## SrBiFeZrO6 in R3
r²SCAN results
remark: not the ground state
formation energy: -2.5 eV atom⁻¹

## zirconium germanate in #141
r²SCAN results
elastic tensor component C33: 441.8 GPa
elastic tensor component C44: 90.72 GPa
isotropic Poisson ratio (VRH): 0.316
aggregate compressional wave velocity V_P: 7.870 km s⁻¹
polycrystalline shear wave velocity: 4.085 km s⁻¹
elastic Debye temperature θ_D: 598.1 K